Computed values

Q: What does DFT (PBE) give for I substituting for Te (site 2 of 4) in a sheet of BiSbSeTe2 (1 in 8) (remark: doubtful)?
A: The work function is 4.13 eV.